First-principles data

When ordered GeSe0.25S0.25Te0.5 [I-4, tetragonal] is calculated with r²SCAN, the mean density of states in a window of roughly ±0.2 eV centred on E<sub>F</sub> is 0.362 states/eV per atom. When AlGaRh<sub>2</sub>V<sub>2</sub> [P-6m2, no. 187] is calculated with WC, the mean density of states in a window of roughly ±0.2 eV centred on E<sub>F</sub> is 0.587 states/eV per atom.